Calculated properties

Ti₅VRu₄ (#123) by r2SCAN → mean Bader charge (Ti) 1.33 e, mean Bader charge (V) -0.48 e, mean Bader charge (Ru) -1.54 e